First-principles data

formula & space group & case & functional & remark & result \\
\hline
InGaZnO$_{4}$ (amorphous) & - & Zn atom (bonded to 4 O; 2.99 Å from the defect) at an O vacancy (charge +2; the missing O was bonded to 1 In, 1 Ga and 1 Zn; nearest metals In at 1.7 Å, Zn at 2.1 Å, Zn at 3.0 Å, Ga at 3.1 Å and Ga at 3.4 Å) & LAK on r2SCAN geometries & such values missed their lab check; a learned potential made the glass; includes a lasting rearrangement of the glass & quadrupole coupling C_Q of ⁶⁷Zn 22.6 MHz \\
α-quartz SiO2 & P3221 & interstitial Fe, net spin 3 μB at charge -1 and 2 μB at charge -2, in a metastable form at charge -2 & DFT (r2SCAN) & from an extrapolated curve; such values missed their lab check & relaxation energy (charge -2, from the geometry of charge -1) 2.46 eV \\